DFT (r2SCAN) gives cubic germanium [No. 227] (under a constant hydrostatic pressure of 8 GPa, in tension along [111], other stresses relaxed, stress and strain counted from the hydrostatic state) a minimum Ge–Ge distance at maximum stress among atoms that are neighbors in the unstrained crystal of 2.43 Å and a largest separation of initially neighboring germanium atoms at the highest stress reached of 2.73 Å.